Simulation summary

LDA run on rutile-type ZrO2 (remark: doubtful: it includes the strain energy of another functional's geometry) finished: relative energy (fluorite-type polymorph taken as zero) = 55.57 meV/atom
r2SCAN+rVV10 run on tetragonal HfO2 (remark: doubtful: it includes the strain energy of another functional's geometry) finished: relative energy (fluorite-type polymorph taken as zero) = -29.55 meV/atom